DFT results

compound & symmetry & case & method & remark & result \\
\hline
TiMo8 & I4/mmm & - & LDA (VWN) & - & density of electronic states g(E) within roughly 0.2 eV on either side of the Fermi level 0.547 states/eV per atom \\
Mg3V2O8 & R-3m & Sn substituting for V, 1 in 4 & r2SCAN & - & net spin magnetization integrated over the cell 1 Bohr magnetons; largest local magnetic moment (spin contribution) 0.292 Bohr magnetons \\
Pt2NiSi4 & R-3m & - & rMS-RPBEl & - & density of electronic states g(E) within roughly 0.2 eV on either side of the Fermi level 0.330 states/eV per atom \\
Ni7Zn & Fm-3m & point defect Pt_Ni (next to 12 Ni), 1 in every 28 substituted & LDA & - & density of electronic states g(E) within roughly 0.4 eV on either side of the Fermi level 1.406 states/eV per atom; spin polarisation of the electronic states near the Fermi level -35.95 %; largest local magnetic moment (spin contribution) 0.447 Bohr magnetons \\
MgCdZn6S8 & P-42m & point defect Hg_Zn (site 1 of 3), 1 in every 12 substituted & HSE06 & - & energy of substitution 1.47 eV \\
Sr2Ni3 & P-3m1 & (10-10) surface, 3.5 Å film & r2SCAN+rVV10 & - & E_vac − EF 3.14 eV \\
Ti2CoNi2Si10 & R-3m & point defect V_Si[0] (next to 3 Ni, 6 Si and 1 Ti), 45-atom cell, chemical potentials of the pure elements & PET-OMat-S (machine-learned potential) & - & formation energy E_f 1.60 eV \\
Ag3Al & - & (11-20) slab, thickness of about 9 Å, with substitution of the outermost Ag by Au & vdW-DF3-opt2 & - & E_vac − EF 4.98 eV \\
MgSc3Ru2 & P4/mmm & point defect Ag_Mg, x_Ag = 11.1% & r2SCAN & - & density of electronic states g(E) within roughly 0.4 eV on either side of the Fermi level 0.561 states/eV per atom \\
Ba4As2O & I4mm & (100) face, film 10.1 angstroms in thickness & r2SCAN & - & computed Eg^dir 0.740 eV \\
ordered Mg0.75Hg0.25S & Cmmm & point defect As_S (next to 2 Hg and 4 Mg), 1 in every 16 substituted & BLYP & doubtful & net spin magnetization integrated over the cell 0.245 Bohr magnetons; largest local magnetic moment (spin contribution) 0.038 Bohr magnetons \\
TaIrCu2Ni2 & Imm2 & - & HSE06 & - & E_form -0.14 eV atom⁻¹ \\
Sc2SiSe & R-3m & (11-20) face, film 5.7 angstroms in thickness & r2SCAN+SOC & - & E_vac − EF 4.01 eV \\
La8PtAu2 & - & (110) slab, approximately 10 Å thick, indexed in the ordered unit cell, with Lu on the outermost La sites & r2SCAN & - & E_vac − EF 3.01 eV \\
Ti4NO & I41md & - & PBEsol & - & V/N 12.0 Å³ per atom \\
Ca2CrNbO6 & P21/c & (010) face, film 8.2 angstroms in thickness & HSE12 & not the ground state & magnetization M 0.30 Bohr magnetons per atom \\